Computed values

At the r2SCAN+rVV10 level, Re on In's site in zinc-blende InAs in F-43m shows a distance from the Re atom to its nearest neighbour, As (charge +2) of 2.40 Å, a displacement of the Re atom from the lattice site (charge +2) of 0.05 Å, a distance from the Re atom to its nearest neighbour, As (charge +1) of 2.41 Å, a displacement of the Re atom from the lattice site (charge +1) of 0.04 Å, a distance from the Re atom to its nearest neighbour, As (charge 0) of 2.41 Å and a displacement of the Re atom from the lattice site (charge 0) of 0.03 Å.

At the r²SCAN level, Re on Ga's site in zinc-blende GaAs in F-43m shows a distance from the Re atom to its nearest neighbour, As (charge +1) of 2.42 Å, a displacement of the Re atom from the lattice site (charge +1) of 0.05 Å, a distance from the Re atom to its nearest neighbour, As (charge 0) of 2.40 Å and a displacement of the Re atom from the lattice site (charge 0) of 0.03 Å.